DFT results

formula	symmetry	theory	ΔEf [eV per atom]
tetragonal spinel Cu2GeO4	-	r2SCAN+U	-1.27
ordered RbInTe0.5S1.5	C2/c	r2SCAN+rVV10	-1.09
Pu2Te5	Cmcm	r2SCAN+D4	-1.08
AgPb2Mg2V3O12	I4_1/acd	r2SCAN+U	-2.24